Crystal  System  Theory  Result
Ga1 N1  Ir atom occupying a Ga lattice site  DD-RSH-CAM  minimum Ir–N interatomic distance in charge state -1 2.11 Å; Δr(Ir) from the lattice site, q = -1 0.10 Å
Al1 N1  Ir atom occupying an Al lattice site  r2SCAN  minimum Ir–N interatomic distance in charge state +2 1.93 Å; Δr(Ir) from the lattice site, q = +2 0.18 Å; minimum Ir–N interatomic distance in charge state +1 2.00 Å; Δr(Ir) from the lattice site, q = +1 0.21 Å; minimum Ir–N interatomic distance in charge state 0 2.08 Å; Δr(Ir) from the lattice site, q = 0 0.15 Å